Simulation summary

Crystal	Case	Theory	Remark	Shear DW width (FK model) [nm]
a bilayer of MoSSe (Se-Mo-S from the bottom) on MoSSe (S-Mo-Se from the bottom) sliding from AbA BcB to AbA CaC stacking	under a vertical pressure of 1 GPa, sites lettered from the bottom, anions in capitals	r²SCAN+rVV10	this method missed its lab check	3.63
bilayer of GaSe-type GaInSe2 (Se-In-Ga-Se from the bottom) on GaSe-type GaInSe2 (Se-Ga-In-Se from the bottom) sliding from AbbA BccB to AbbA CaaC stacking	site order: bottom to top, uppercase = anion	rev-vdW-DF2	the same calculation in r2SCAN+rVV10 missed its lab check; sensitive to the choice of valence shells	3.85
bilayer of GaSe-type GaInTe2 (Te-Ga-In-Te from the bottom) on GaSe-type GaInTe2 (Te-In-Ga-Te from the bottom) sliding from AbbA BccB to AbbA CaaC stacking	site order: bottom to top, uppercase = anion	optB86b-vdW	the same calculation in r2SCAN+rVV10 missed its lab check; sensitive to the choice of valence shells	3.32
AbbA BccB-to-AbbA CaaC sliding path of the S-Ga-Ga-Se-Se-Ga-Ga-S (bottom to top) Ga2SSe bilayer of GaSe-type layers	site order: bottom to top, uppercase = anion	LDA	the same calculation in r2SCAN+rVV10 missed its lab check	4.50
antiparallel bilayer of Bi2SeTe2 sliding from AbCaB CbAcB to AbCaB AcBaC stacking	site order: bottom to top, uppercase = anion	r²SCAN+rVV10	this method missed its lab check	3.86
bilayer of BiTeBr (Te-Bi-Br from the bottom) on BiTeBr (Br-Bi-Te from the bottom) sliding from AcB CaB to AcB AbC stacking	site order: bottom to top, uppercase = anion	rev-vdW-DF2	the same calculation in r2SCAN+rVV10 missed its lab check; sensitive to the choice of valence shells	2.49